monoclinic CGe<sub>6</sub>Sn<sub>5</sub> (No. 6) | HSE06 hybrid DFT | cell volume per atom: 25.3 Å3/atom
hexagonal Ag<sub>2</sub>F<sub>6</sub>U (No. 189) | HISS | calculated band-gap energy: 4.50 eV